First-principles data

Task: estimate the r²SCAN-D4/SMD//B3LYP-D4 result for Si-N bond cleavage in Si(NHSiH3)F2-NHSiH3 (silicon nitride cluster model) by HO2⁻ in water, O-O bond of HO2⁻ retained (associative attack at 1 molar etchant, with 3 more water molecules included explicitly) (remark: this method missed its lab check; ωB97M-V's Si-N barriers are far below those from measured etch rates).
Answer: maximum Gibbs energy rise from the reactants or any minimum to a later transition state at 25 °C 44.2 kJ/mol and log10 of the per-bond transition state theory rate in s⁻¹ at 25 °C in 1 M etchant 5.0

Q: What does PBE0-D3(BJ)/SMD//B3LYP-D4 give for the aqueous oxidation of the Si-Si bond of SiH2-SiH2 in the ring SiH2(SiH2)3 (a cluster model of amorphous silicon) by HO2⁻ (+3 explicit H₂O, c(etchant) = 1 mol/L, stepwise oxidation, alternative to the most favorable path found) (remark: this method missed its lab check)?
A: The maximum Gibbs energy rise from the reactants or any minimum to a later transition state at 25 °C is 32.2 kJ/mol.

Task: estimate the ωB97M-V/SMD//B3LYP-D4 result for the aqueous cleavage of the Zr-O bond of Zr(OH)3-OZr(OH)3 (a cluster model of ZrO2) by HF (6 further explicit waters, etchant at 1 mol/L, a second alternative to the lowest path found, a path on which the metal first binds the new group) (remark: this method missed its lab check; the metal has fewer neighbors than in many solids, so may react far more easily than its film; the metal may hold too few waters; ωB97M-V's barriers on metals are below measured ones; forms with a further bridge, which can be much lower, were left out).
Answer: maximum Gibbs energy rise from the reactants or any minimum to a later transition state at 25 °C 53.6 kJ/mol

Task: estimate the ωB97M-V/C-PCM//B3LYP-D4 result for Si-Si oxidation by ClO⁻(aq) at SiHF-Si (edge of H-passivated Si10 cage, Si(100) cluster model) (microsolvated by 3 additional waters, etchant at 1 mol L⁻¹, alternative to the lowest-energy path found, oxidation in a single step) (remark: this method missed its lab check; only the oxidant's O transfer was searched, and its Cl transfer may be much faster).
Answer: maximum Gibbs energy rise from the reactants or any minimum to a later transition state at 25 °C 36.2 kJ/mol

Q: What does ωB97M-V/SMD//B3LYP-D4 give for the Si–N bond-breaking reaction between NH2O⁻ and a cluster mimicking silicon nitride (SiF3-N(SiH3)2) under aqueous conditions (associative attack at 1 molar etchant, with 3 more water molecules included explicitly) (remark: this method missed its lab check; ωB97M-V's Si-N barriers are far below those from measured etch rates)?
A: The maximum Gibbs energy rise from the reactants or any minimum to a later transition state at 25 °C is 42.8 kJ/mol and the log10 of the per-bond transition state theory rate in s⁻¹ at 25 °C in 1 M etchant is 5.3.

Q: What does DLPNO-CCSD(T)/CBS//B3LYP-D4 plus ωB97M-V/SMD solvation give for Si-H bond cleavage in SiH(GeH3)(OH)-H (SiGe cluster model) by aqueous OH⁻ (3 additional explicit waters, etchant concentration 1 mol/L, associative mechanism, alternative to the lowest-energy path located) (remark: this method missed its lab check)?
A: The maximum Gibbs energy rise from the reactants or any minimum to a later transition state at 25 °C is 72.3 kJ/mol.

Task: estimate the ωB97M-V/SMD//B3LYP-D4 result for Si-N bond breaking by acid hydrolysis (H3O⁺ in water, Si3N4 cluster model Si(NHSiH3)2(OH)-NHSiH3) (3 additional explicit waters, etchant concentration 1 mol/L, associative mechanism, alternative to the lowest-energy path located) (remark: this method missed its lab check; ωB97M-V's Si-N barriers are far below those from measured etch rates).
Answer: maximum Gibbs energy rise from the reactants or any minimum to a later transition state at 25 °C 48.2 kJ/mol

Q: What does r²SCAN-D4/SMD//B3LYP-D4 give for Ga–O bond cleavage in GaCl2(H2O)-OGa(OH)2(H2O) (a cluster model of Ga2O3) by H2O2 in aqueous solution with the reagent's O–O bond left intact (with 3 extra explicit water molecules and 1 M etchant, route where the new group first attaches to the metal) (remark: this method missed its lab check; the metal has fewer neighbors than in many solids, so may react far more easily than its film; the metal may hold too few waters; ωB97M-V's barriers on metals are below measured ones; forms with a further bridge, which can be much lower, were left out)?
A: The maximum Gibbs energy rise from the reactants or any minimum to a later transition state at 25 °C is 33.1 kJ/mol and the log10 of the per-bond transition state theory rate in s⁻¹ at 25 °C in 1 M etchant is 7.0.